Calculated properties

isolated slab with 4 metal-atom layers built from bulk ferroelectric Pca21 Hf0.5Zr0.5O2 in the (100) orientation, polar c axis, alternating Hf/Zr planes, 2 × (O → 2 F) per 26 Å² surface cell on each side
functional: r²SCAN+rVV10
remark: not checked against measurements
mean bond length of F bound to 1 cation (at the polarization's positive face): 1.90 Å
mean Bader charge of F bound to 1 cation (at the polarization's positive face): -0.67 e
mean M–(μ_2-F) bond distance on the face with positive bound charge: 2.09 Å
average Bader charge on F atoms bonded to 2 cations at the positively polarized surface: -0.73 e
mean M–(μ_3-O) bond distance on the face with positive bound charge: 2.12 Å
average Bader charge on O atoms bonded to 3 cations at the positively polarized surface: -1.33 e

isolated slab with 8 metal-atom layers built from bulk ferroelectric Pca21 ZrO2 in the (110) orientation, polar axis [001], F-substituted surfaces, 1 O per 37 Å² on each face exchanged for 2 F apiece
functional: r²SCAN+rVV10
remark: not checked against measurements
mean bond distance for surface fluorine with 1 nearest-neighbour cation: 1.92 Å
average Bader charge of surface F bonded to 1 cation: -0.70 e
average bond length of 2-fold coordinated surface F: 2.20 Å
⟨q_Bader⟩ of surface F_2c: -0.78 e
average bond length of 3-fold coordinated surface O: 2.11 Å
⟨q_Bader⟩ of surface O_3c: -1.30 e